[harmonic transition-state theory on RPBE//rev-vdW-DF2] reaction Ru(tmm)(CO)3* → Ru(tmm)(CO)2* + CO* on Ru(10-11), tmm: trimethylenemethane (remark: the saddle is mainly another motion than the bond's breaking): log10 of the rate constant of the forward reaction in s⁻¹ at 200 °C = 11.9, log10 of the rate constant of the forward reaction in s⁻¹ at 300 °C = 12.1, log10 of the rate constant of the forward reaction in s⁻¹ at 400 °C = 12.2, base-10 logarithm of the per-site reverse rate constant in s⁻¹ at 300 °C and unit coverages = 4.7, log10 of the reaction probability per gas-surface collision at 300 °C = 0.0
[harmonic transition-state theory on RPBE//rev-vdW-DF2] formation of Mo* and I* from MoI* on the Mo(110) surface with O preadsorbed at an areal density of 8.0 nm⁻², cell cross-section 1.12 nm^2 (remark: the layer rearranges into a higher form than its reference, and a lower one may exist; the barrier may be too high, as the path starts above the reactants' lowest state): log10 of the rate constant of the forward reaction in s⁻¹ at 200 °C = 1.8, log10 of the rate constant of the forward reaction in s⁻¹ at 300 °C = 3.7, log10 of the rate constant of the forward reaction in s⁻¹ at 400 °C = 5.0, base-10 logarithm of the per-site reverse rate constant in s⁻¹ at 300 °C and unit coverages = 8.5